According to r2SCAN+rVV10, C34H20 in C2 has a C 2p electron count per atom (filled states) of 3.1, an occupied C 2p band centre relative to the VBM of -5.42 eV, a H 1s electron count per atom (filled states) of 0.7 and an occupied H 1s band centre relative to the VBM of -6.64 eV.

At the DFT (r2SCAN) level, Sc8RhCu2 in C2/m shows a Sc 3d electron count per atom (filled states) of 1.9, an occupied Sc 3d band center relative to the Fermi level of -1.41 eV, a Rh 4d electron count per atom (filled states) of 8.4, an occupied Rh 4d band center relative to the Fermi level of -3.03 eV, a Cu 3d electron count per atom (filled states) of 9.6 and an occupied Cu 3d band center relative to the Fermi level of -3.54 eV.

According to DFT (r2SCAN), TaCo3 in I4/mmm has a Ta 5d electron count per atom (filled states) of 4.1, an occupied Ta 5d band center relative to the Fermi level of -3.41 eV, a Co 3d electron count per atom (filled states) of 7.8 and an occupied Co 3d band center relative to the Fermi level of -2.37 eV.

At the r2SCAN+U+rVV10 level, Cu(NH3)2CO3 in P2_1/c shows a N 2p electron count per atom (filled states) of 4.4, an occupied N 2p band centre relative to the VBM of -5.72 eV, a H 1s electron count per atom (filled states) of 0.4 and an occupied H 1s band centre relative to the VBM of -6.99 eV.

According to DFT (r2SCAN), Ta2GaSb3 in P-4m2 has a Ta 5d electron count per atom (filled states) of 4.3, an occupied Ta 5d band center relative to the Fermi level of -2.72 eV, a Ga 4s electron count per atom (filled states) of 1.1, an occupied Ga 4s band center relative to the Fermi level of -7.33 eV, a Ga 4p electron count per atom (filled states) of 2.3 and a Sb 5s electron count per atom (filled states) of 1.5.

At the DFT (r2SCAN) level, Y2Pt4Zn3Ga in P-4m2 shows a Ga 4s electron count per atom (filled states) of 1.3, an occupied Ga 4s band center relative to the Fermi level of -6.92 eV, a Ga 4p electron count per atom (filled states) of 2.5 and an occupied Ga 4p band center relative to the Fermi level of -3.74 eV.

According to r2SCAN+rVV10, Sr2Pt4SnBi3 in P-4m2 has a Bi 6s electron count per atom (filled states) of 1.8, an occupied Bi 6s band center relative to the Fermi level of -11.52 eV, a Bi 6p electron count per atom (filled states) of 3.5 and an occupied Bi 6p band center relative to the Fermi level of -3.73 eV.

According to DFT (r2SCAN), K2Na4Ge2O7 in P2_1 has a K 3p electron count per atom (filled states) of 6.0, an occupied K 3p band centre relative to the VBM of -11.87 eV, a Ge 4s electron count per atom (filled states) of 0.6, an occupied Ge 4s band centre relative to the VBM of -6.02 eV, a Ge 4p electron count per atom (filled states) of 1.0 and an occupied Ge 4p band centre relative to the VBM of -2.96 eV.

At the DFT (r2SCAN) level, ScCrZn4 in F-43m shows a Sc 3d electron count per atom (filled states) of 2.2, an occupied Sc 3d band center relative to the Fermi level of -2.15 eV, a Cr 3d electron count per atom (filled states) of 5.2, an occupied Cr 3d band center relative to the Fermi level of -2.25 eV, a Zn 3d electron count per atom (filled states) of 10 and an occupied Zn 3d band center relative to the Fermi level of -7.94 eV.

At the r2SCAN+U level, Mg2CrTaO6 in P2_1/m shows a Cr 3d electron count per atom (filled states) of 4.1, an occupied Cr 3d band centre relative to the VBM of -2.23 eV, a Ta 5d electron count per atom (filled states) of 2.4, an occupied Ta 5d band centre relative to the VBM of -5.31 eV, an O 2p electron count per atom (filled states) of 5.1 and an occupied O 2p band centre relative to the VBM of -3.58 eV.

According to DFT (r2SCAN), Zr2RuIn in P2/m has an In 5p electron count per atom (filled states) of 2.4 and an occupied In 5p band center relative to the Fermi level of -2.71 eV.

According to DFT (r2SCAN), Mn2Ir in Pnma has a Mn 3d electron count per atom (filled states) of 5.6, an occupied Mn 3d band center relative to the Fermi level of -3.09 eV, an Ir 5d electron count per atom (filled states) of 8.2 and an occupied Ir 5d band center relative to the Fermi level of -3.08 eV.